Calculated properties

Crystal; Space group; Case; Method; Total energy per atom referenced to zero strain [meV/atom]; Average in-plane stress (tensile positive) [GPa]
wurtzite AlN; P63mc; -1.6% biaxial strain in the (10-10) plane; PBEsol; 6.842; -6.501